Simulation summary

optB88-vdW run on rhombohedral GaO6Sc3 (space group R3) (remark: doubtful: it includes the strain energy of another functional's geometry) finished: energy of mixing from Ga2O3 and Sc2O3 in the R-3 structure = 14.57 meV/atom